Calculations on substitutional N at the O site in a-InGaZnO with In:Ga:Zn = 2:3:1 with HSE06 (relaxed in HSE06) (remark: a learned potential made the glass; not checked against measurements, and a related check on crystals missed) yield a standard deviation of the (+1/-1) charge transition level over sites of 0.26 eV, a standard deviation of the (+1/0) charge transition level over sites of 0.50 eV, a standard deviation of the (0/-1) charge transition level over sites of 0.22 eV, a standard deviation across defect sites of the +1/-1 thermodynamic transition level measured from the valence band edge of 0.23 eV, a standard deviation across defect sites of the +1/0 thermodynamic transition level measured from the valence band edge of 0.45 eV and a standard deviation across defect sites of the 0/-1 thermodynamic transition level measured from the valence band edge of 0.28 eV.

With r2SCAN, we obtain for V_O in amorphous In-Ga-Zn-O (In:Ga:Zn = 1:4:1 at. ratio) (remark: a learned potential made the glass; not checked against measurements; the RPA puts such levels lower in energy; some of its traps are shallow in r2SCAN, and may ionise in a larger cell) a standard deviation of the (+2/0) charge transition level over sites of 0.34 eV, a σ[ε(+2/0)] over sites, any downhill hops included for each charge state of 0.31 eV and a site-to-site spread (SD) of the +2/0 CTL, both charge states held at one site of 0.34 eV.